Simulation summary

According to HSE06 hybrid DFT, the Al_Hf–Al_Hf complex in hafnium zirconium oxide HfZrO4 (Pc) (polar orthorhombic phase, Hf and Zr in alternate (001) planes, charge -1, spin 1/2, about C1 symmetry, nucleus: Zr with 7 O at 2.05 to 2.35 Å, 3.52 Å from the atom with the most spin) (remark: this charge is never the stable one; the isotropic part is numerically unsure by about 3 MHz; the isotropic part lacks core polarization) has a principal ⁹¹Zr hyperfine value (smallest in size) of 2.30 MHz, a principal ⁹¹Zr hyperfine value (middle in size) of 3.09 MHz and a principal ⁹¹Zr hyperfine value (largest in size) of 3.47 MHz.